Calculated properties

Y-Au-Bi compound YAuBi2 in P4/mmm, neutral Au-on-Y antisite (AuY), relative to the pure elements, supercell of 32 atoms
functional: r2SCAN
formation enthalpy: 2.86 eV

copper titanium telluride (Cu4TiTe4) in I-42m, neutral Cu-on-Ti antisite (CuTi), relative to the pure elements, supercell of 36 atoms
functional: HSE06
remark: doubtful: it includes the strain energy of another functional's geometry
formation enthalpy: 3.53 eV

Pd-Ag-Zn compound Pd2AgZn in P4/mmm, neutral Ag-on-Pd antisite (AgPd), relative to the pure elements, supercell of 32 atoms
functional: PET-MAD-S 1.6 (machine-learned potential)
formation enthalpy: 0.60 eV

Y-Ni-Zn compound YNi2Zn3 in P6/mmm, neutral Zn-on-Y antisite (ZnY), relative to the pure elements, supercell of 36 atoms
functional: r2SCAN
formation enthalpy: 2.63 eV

magnesium lutetium aluminum oxide (MgLuAlO4) in R3m, neutral vacant O site (VO) (next to 1 Al and 3 Mg), relative to the pure elements, supercell of 28 atoms
functional: r2SCAN
formation enthalpy: 6.89 eV

strontium calcium yttrium selenide (SrCa2YSe4) in P2/m, neutral Ca-on-Se antisite (CaSe) (next to 3 Ca, 2 Sr and 1 Y), relative to the pure elements, supercell of 32 atoms
functional: r2SCAN
formation enthalpy: 8.18 eV

titanium nickel phosphide (Ti5Ni4P4) in P-1, neutral vacant Ti site (VTi) (4-fold site), relative to the pure elements, supercell of 26 atoms
functional: BEEF-vdW
remark: doubtful: it includes the strain energy of another functional's geometry
formation enthalpy: 3.06 eV

Sc-Zr-Al compound Sc2ZrAl5 in I4/mmm, neutral interstitial Zr (Zr_i), relative to the pure elements, supercell of 32 atoms
functional: r2SCAN+SOC
remark: doubtful: it includes the strain energy of another functional's geometry
formation enthalpy: 2.31 eV